DFT results

When the reaction Sr-O + H2 → Sr-H + H-O of one molecule with one Sr-O bond in SrTiO3 glass (mean over 3 typical bonds) is calculated with PBE0-D3(BJ) on r2SCAN+rVV10 geometries (remark: the same calculation in r2SCAN+rVV10 missed its lab check on reaction energies; a learned potential made the glass; the search is unsure in glasses with a metal; reducing the cations instead may be far more favourable; many such bonds gave no path; at some sites the attacked bond doesn't fully break), the reaction energy relative to the gas-phase molecule and the pristine glass (negative = exothermic) is 1.05 eV.

We ran r2SCAN molecular dynamics on one impact of a neutral 25 eV Xe atom on F-bearing amorphous SiO2, rearranged (incident along the normal, aimed at a point 0.1 Å from the highest Si atom, on a line that passes 0.89 Å from F 0.8 Å above the top and 0.10 Å from Si 0.4 Å below the top, slab at 0 K, depths below the host's highest atom, negative above it) (remark: one trajectory, not a mean; a learned potential made the glass) and found that its projectile depth d(t = 1.3 fs) is -4.37 Å, its projectile depth d(t = 11.6 fs) is -3.74 Å, its projectile depth d(t = 22.4 fs) is -3.09 Å, its projectile depth d(t = 33.6 fs) is -2.45 Å, its projectile depth d(t = 46.3 fs) is -1.81 Å and its projectile depth d(t = 62.8 fs) is -1.16 Å.

When an additional Br atom in a-Ti37Al27C36 (in one cell, at the highest saddle of the easiest endless path, with nearby atoms Ti 2.43, Al 2.45, Al 2.52, Ti 2.77 Å away, without zero-point energy) is calculated with RPBE on rescaled r2SCAN geometries (remark: not checked against measurements; the chain of hops may not join up in DFT; for H in metallic glasses such barriers are mostly above the measured ones; a learned potential made the glass), the per-atom activation energy of the permeation coefficient with Br2 gas as the reference state is 3.34 eV.

We ran r2SCAN on r2SCAN+rVV10 geometries on a surface Ga atom (bonded to 3 O, and to O of the adsorbate; 1.5 Å below the adsorbate-free surface's top heavy atom) beside the adsorbed product of the step O-SnBr3* + H2O → O-SnBr2(OH)* + HBr (earlier: SnBr4 binds at O-H and loses Br as HBr) on amorphous InGaZnO4 with 6.9 OH per nm² (coverage 0.86 per nm²) (remark: one small patch, and a learned potential made the glass; the surface is metastable, as it has a lower form; the product may have lower forms) and found that its ground-state Bader charge of Ga is 1.91 e and its final-state Bader charge of Ga, including the core-hole charge is 2.30 e.